step MoI4* + SiCl3* → MoI3* + SiCl3I* on the Mo/Si-terminated (110) facet of tetragonal MoSi2 / rev-vdW-DF2 / TS Mo···I distance (bond cleavage): 3.68 Å / I-Si bond length in the transition state (forming bond): 2.93 Å / magnitude of the TS imaginary frequency with the slab atoms held fixed: 37 1/cm / Bader charge on the adsorbate in the transition state (net): -1.27 e / change in forward activation energy on including zero-point energy: -0.01 eV